Cd1 Mg3 Te4 (P4̄3m), germanium atom occupying a cadmium lattice site (Ge_Cd), chemically ordered alloy / hybrid DFT (HSE06) / distance from the Ge atom to its nearest neighbour, Te (charge +1) 2.76 Å / displacement of the Ge atom from the lattice site (charge +1) 0.00 Å